DFT results

When RbAuF6 [R-3m] (on the lattice of CsAuF6) is calculated with optPBE-vdW (remark: without LO-TO splitting), the top optical phonon is 579 cm-1. When orthorhombic magnesium zinc oxide Mg2ZnO3 [Immm] ([010], [100] shear strain component = +2.4%) is calculated with GGA-PBEsol (remark: without LO-TO splitting), the top optical phonon is 489 cm-1. We ran SevenNet-0 (machine-learned potential) on rhombohedral Zr-Mo-Al compound Zr2Mo3Al [R-3m] (remark: without LO-TO splitting) and found that its top optical phonon is 335 cm-1. When orthorhombic V-Mo-Mn-Cr compound V6Mo3MnCr2 [Cmmm] (uniaxial strain ε = +1.2% along [010]) is calculated with PET-OMat-S (machine-learned potential) (remark: without LO-TO splitting), the top optical phonon is 316 cm-1. We ran r²SCAN on MnGaSi [I4/mmm] (-1% biaxial strain in the (001) plane) (remark: without LO-TO splitting) and found that its top optical phonon is 484 cm-1. When trigonal Pt-Mg-Cu compound Pt3Mg2Cu [P-3m1] is calculated with HSE (remark: without LO-TO splitting), the top optical phonon is 335 cm-1. We ran GGA-PBEsol on TiTa2W5 [I4/mmm] (remark: without LO-TO splitting) and found that its top optical phonon is 289 cm-1. We ran r²SCAN on monoclinic Mg3Hg3Se2S4 [Cm] (at the lattice parameters of Cd3Hg3Se2S4) (remark: without LO-TO splitting) and found that its top optical phonon is 321 cm-1. We ran HSE on orthorhombic Hf-Zr-Ga-Al compound Hf2ZrGa3Al6 [Fmmm] (remark: without LO-TO splitting) and found that its top optical phonon is 336 cm-1. When trigonal Ni-Cu compound NiCu2 [P-3m1] (+2.25% [11-20] uniaxial strain, lateral dimensions fixed) is calculated with CHGNet 0.3.0 (machine-learned potential) (remark: without LO-TO splitting), the top optical phonon is 196 cm-1. We ran PET-OMat-S+D3(BJ) (machine-learned potential) on Zn7Se5Te2 [R3m] (remark: without LO-TO splitting) and found that its top optical phonon is 238 cm-1. We ran r²SCAN on tetragonal Sr-Mg-Bi compound SrMg2Bi2 [I4/mmm] ((001)-plane biaxial strain: +1%) (remark: without LO-TO splitting) and found that its top optical phonon is 246 cm-1.